First-principles data

formula, symmetry, system, method, remark, result
CaFe4Al8, "I4/mmm, #139", "neutral Va(Al) center (10-fold site), 26-atom cell", HSE06 hybrid DFT, -, density of states within about 0.4 eV of the Fermi level 0.288 states/eV per atom; spin polarisation near the Fermi level -20.28 %; net spin moment of the cell 19.62 μB; largest spin moment on one atom 2.714 μB
Mn2Zr3S8, "C2/m, #12", -, PET-OMat-S (machine-learned potential), -, volume 21.7 Å³/atom
PbCo2F6, P-31m, -, r2SCAN meta-GGA, doubtful, computed widest gap near the Fermi level 1.736 eV
TiAuAl (11-20) surface, "P-6m2, #187", 6.5 Å film, DFT (PBEsol), -, work function 4.57 eV